Calculated properties

Calculations on Nb substituting for Ta in tetragonal TaW$_{6}$Mo [P4/mmm, No. 123] (1 in every 4 substituted) with SevenNet-l3i5 (machine-learned potential) yield a substitution energy E$_{sub}$ of 0.3 eV.
Calculations on the (010) surface of Hf2CoSn [P21/m] (7.2 Å film) with r2SCAN yield a work function Φ of 4.0 eV.